Compound  Space group  System  Method  Remark  Result
CuCoO2  C2/m  -  r2SCAN  -  E(first peak) − E(first inflection) 0.4 eV
Sc2WB6(10-12)  R-3m, rhombohedral  -  r2SCAN  -  γ_surf 3.12 J/m²
cristobalite-type boron orthophosphate  I-4, tetragonal  temperature: 300, mass of: B, mass: 69.7  Boltzmann equation in r2SCAN+rVV10, with B's mass set to 69.7  -  orientation-averaged phonon thermal conductivity at 300 K from the Boltzmann transport equation using r²SCAN and a modified mass for one element 48.77 W/m-K; phonon thermal conductivity κph in the highest-κ direction at 300 K, from the Boltzmann equation with r2SCAN and a modified mass for one element 52.41 W/m-K; smallest principal component of the lattice thermal conductivity tensor at 300 K from the Boltzmann transport equation with r²SCAN and a modified mass for one element 41.50 W/m-K; κL,max/κL,min at 300 K (r²SCAN, BTE, mass of one element modified) 1.26; r2SCAN BTE isotope-pure κph at T = 300 K, averaged over directions, with one element assigned a different mass 52.27 W/m-K; r²SCAN BTE mode-averaged phonon linewidth normalized by frequency at 300 K with mass substitution on one element 0.79 %
GeSb2O5  Cmc21, orthorhombic  -  r2SCAN+rVV10  -  mean atomic volume 13.9 Å^3/atom
AgGaSi2As4  I-4, tetragonal  -  HSE06  -  computed direct gap Eg^dir 0.89 eV
Nb2Ge  Pmmn, orthorhombic  -  r2SCAN  -  mean atomic volume 17.2 Å^3/atom
ordered Sn0.75Ge0.25S  R3, rhombohedral  gap: HSE06, wavelength: 1000, thickness: 500  r2SCAN with independent particles and HSE06's gap  -  polarization anisotropy of the absorption onset 0.01 eV; linear absorption coefficient at a wavelength of 1000 nm 0.00 per μm; theoretical maximum solar cell efficiency for a film 500 nm thick 21.6 %; IPA optical dielectric constant 10.30
SrOs3PtSb12  R-3, rhombohedral  temperature: 300  Boltzmann equation in r2SCAN  -  orientation-averaged phonon thermal conductivity at 300 K from r²SCAN Boltzmann transport calculations 5.23 W/m-K; smallest principal value of the lattice thermal conductivity tensor at 300 K from the Boltzmann transport equation with r²SCAN 4.99 W/m-K; κph anisotropy ratio (max/min, 300 K, r2SCAN-BTE) 1.14; mode-averaged phonon linewidth normalized by frequency at 300 K with the r2SCAN meta-GGA 0.6 %; coherence fraction κC/(κP + κC) at 300 K from r2SCAN BTE calculations 2.91 %
PdAuAl2  Fm-3m  -  r2SCAN, from the Fermi surface  -  average plasma frequency 7.75 eV
CuCdMnPtO6  Pmmm  -  r2SCAN+rVV10  -  compression modulus 208 GPa
PbSe4  P212121, orthorhombic  -  DEVSIM and ngspice, from AMSET on HSE06's bands  -  RO delay per stage 6.0 ps; ring oscillator energy per stage per cycle 2.59 fJ
ordered InTe0.125S0.875  R3m, rhombohedral  -  r2SCAN+rVV10  -  mean atomic volume 27.8 Å^3/atom
RhIrAs  F-43m, cubic  -  r2SCAN  -  D_calc 13.21 g/cm^3; energy relative to competing phases 114 meV/atom; cohesive energy (E_coh) 5.43 eV per atom; N(EF) 0.30 per eV per atom
ZnBeSe2  R3m, rhombohedral  pair: Be Zn  PET-MAD, in a cluster expansion on structures that the potential relaxed and DFT didn't  not scaled to DFT  antisite fraction at 1000 K (MLIP cluster expansion scaled to DFT) 50 %; DFT-scaled ordering energy (ML potential cluster expansion) -16 meV/atom
Sr3SnS4  R3m, rhombohedral  -  r2SCAN+rVV10  -  D_calc 3.92 g/cm^3; energy relative to competing phases 6 meV/atom; cohesive energy (E_coh) 4.70 eV per atom
Ca2LaIr  Pnma, orthorhombic  -  r2SCAN  -  mean interband contribution to Im ε between 800 and 2500 nm 31.3; mean absorption cross section per unit volume of a small sphere in water at wavelengths from 700 to 1350 nm 7.0 μm² per μm³; mean absorption cross section per unit volume of a small sphere in water at wavelengths from 400 to 700 nm 23.3 μm² per μm³
Ti6Ge2N9(0001)  R-3m, rhombohedral  -  r2SCAN  -  work function Φ 5.29 eV
AgInS2  R-3m  -  r2SCAN  without LO-TO splitting  ω_max(Γ) 279 cm^-1
ZnNi2SeO6  R-3, rhombohedral  temperature: 300  Boltzmann equation in the hybrid HSE06  without scattering by spins  HSE06-BTE ⟨κl⟩ at 300 K 5.14 W/m-K; phonon thermal conductivity κph in the direction where it is lowest, from the Boltzmann equation with HSE06 at 300 K 1.92 W/m-K; max/min LTC anisotropy at 300 K (DFT-HSE06 + BTE) 3.51
TlPbIn6O12  R-3  -  r2SCAN  -  compression modulus 152 GPa
CoAl6Si2  P-62m, hexagonal  -  r2SCAN  -  λ⟨ω²⟩ (r2SCAN, with any SOC correction) 227 meV²; electron-phonon-coupling-weighted log-average phonon energy 22.3 meV
Pr22ThOs7Tl4  P63mc, hexagonal  -  r2SCAN  -  formation energy from the elements -0.22 eV per atom
PtSeS  F-43m, cubic  -  HSE06  -  computed direct gap Eg^dir 1.81 eV; D_calc 7.61 g/cm^3; energy relative to competing phases 8 meV/atom
Co3(C2O4)(SeO3)2  C2/m, monoclinic  -  r2SCAN+U  -  largest atom-resolved magnetic moment 2.62 Bohr magnetons; magnetisation μ0M 0.00 T; energy advantage of parallel spin alignment over the best alternative arrangement -11 meV per magnetic atom